tetragonal IrCo$_2$AlGa$_2$ [I4mm] by DFT-PBEsol => IrCo$_2$Al$_3$–IrCo$_2$Ga$_3$ mixing energy (P4/mmm endmembers as reference) 4.864 meV per atom, Poisson's ratio (Voigt–Reuss–Hill average) 0.300, isotropic aggregate V$_P$ 5.631 km/s, v$_t$ (polycrystal) 3.012 km/s, Θ$_D$ (elastic) 435.4 K